Calculations on Cs2PbZn2S4 (C2/m) (+1.6% biaxial strain in the (001) plane) with PET-OMat-S (machine-learned potential) yield a V/N of 29.3 Å3/atom. With PBEsol, we obtain for CoPd3 (R-3m) (at 5 GPa) a V/N of 13.4 Å3/atom.